[DFT (PBE)] orthorhombic dinickel silicide(010), t_film = 5.6 Å: WF = 5.01 eV [measured: Ni2Si (Pnma): work function = 4.94 eV]
[HSEsol] iridarsenite (iridium diarsenide), (001) surface, t_film = 11.4 Å: WF = 4.95 eV